Formula	System	Method	Remark	C_Q(¹¹⁵In) [MHz]
low-density non-crystalline InGaZnO4 (mass density 5.53 g/cm³)	In atom (bonded to 6 O at 2.09 to 2.43 Å), quenched, defect-free, sample ID 4	HSE06 on r²SCAN geometries	such values missed their lab check, which had only other elements; a learned potential made the glass	234